First-principles data

Within r2SCAN meta-GGA, c-SrTiO₃:H (Pm-3m) with H_O on 4.17% of O sites, 2.1×10²¹ cm⁻³ (periodic array of neutral dopants, at the undoped r2SCAN lattice, no spin-orbit coupling) (remark: not checked against measurements) is found to have a shift on doping of the fourth-lowest level into which the valence band edge splits of -0.010 eV and a spectral weight of the fourth-lowest level into which the valence band edge splits of 33 %.